[SevenNet-0 (machine-learned potential)] AgPt3Au2 in C2, +1.6% biaxial strain in the (001) plane, other dimensions held: strain energy Es = 9.466 meV atom⁻¹, mean in-plane normal stress in the tension-positive convention = 5.393 GPa
[rigid-ion Morse (force field)] Ba2TiSnO6 in P4/mmm, +1% biaxial strain in the (001) plane, other dimensions held: strain energy Es = 2.877 meV atom⁻¹, mean in-plane normal stress in the tension-positive convention = 3.340 GPa
[PET-OMat-S+D3(BJ) (machine-learned potential)] WMoSi4 in P2, +1.5% uniaxial strain along [100]: strain energy Es = 3.323 meV atom⁻¹, σ (uniaxial, tension positive) = 5.274 GPa
[PET-OMat-S (machine-learned potential)] C2MoSi in No. 186, biaxially strained by -1% in the (10-10) plane: strain energy Es = 2.632 meV atom⁻¹, mean in-plane normal stress in the tension-positive convention = -3.453 GPa
[bond-order (force field)] wurtzite CdSe, uniaxial [0001] strain of +2%, laterally clamped: strain energy Es = 3.067 meV atom⁻¹, σ (uniaxial, tension positive) = 1.767 GPa
[PBE] BrGeI, sheet, +1.5% in-plane biaxial strain: strain energy Es = 2.153 meV atom⁻¹, mean in-plane 2D stress (positive = tensile) = 0.432 N/m
[PBE] wurtzite CdO, biaxially strained by -1% in the (11-20) plane: strain energy Es = 0.795 meV atom⁻¹, mean in-plane normal stress in the tension-positive convention = -0.749 GPa
[MACE-MPA-0+D3(BJ) (machine-learned potential)] Ge3N8Si3 in No. 146, biaxially strained by -3% in the (0001) plane: strain energy Es = 30.02 meV atom⁻¹, mean in-plane normal stress in the tension-positive convention = -15.57 GPa
[MACE-MPA-0 (machine-learned potential)] Ta2Mo4CN5 in P3m1, -1% biaxial strain in the (0001) plane: strain energy Es = 4.279 meV atom⁻¹, mean in-plane normal stress in the tension-positive convention = -6.736 GPa
[r2SCAN] InGa6AlN8 in Pm, +1% biaxial strain in the (010) plane: strain energy Es = 2.821 meV atom⁻¹, mean in-plane normal stress in the tension-positive convention = 3.821 GPa
[CHGNet 0.3.0+D3(BJ) (machine-learned potential)] BaHf2O6Sr in No. 123, uniaxial [001] strain of +1%: strain energy Es = 1.126 meV atom⁻¹, σ (uniaxial, tension positive) = 2.588 GPa
[PET-OMat-S (machine-learned potential)] AlAsGaN in No. 156, uniaxial [1-100] strain of +4.5%, laterally clamped: strain energy Es = 12.17 meV atom⁻¹, σ (uniaxial, tension positive) = 4.460 GPa
[PBE] In3SbP2 in I-4m2, -1.5% biaxial strain in the (110) plane: strain energy Es = 2.793 meV atom⁻¹, mean in-plane normal stress in the tension-positive convention = -1.067 GPa
[Vashishta (force field)] 8H-SiC in P63mc, -1% uniaxial strain along [1-100]: strain energy Es = 1.084 meV atom⁻¹, σ (uniaxial, tension positive) = -3.360 GPa
[MEAM (force field)] D022 VNi3 in I4/mmm, -0.5% uniaxial strain along [001]: strain energy Es = 0.227 meV atom⁻¹, σ (uniaxial, tension positive) = -1.193 GPa
[PET-MAD-S 1.6 (machine-learned potential)] HfO4Zr in No. 115, biaxially strained by +2% in the (001) plane: strain energy Es = 15.91 meV atom⁻¹, mean in-plane normal stress in the tension-positive convention = 11.05 GPa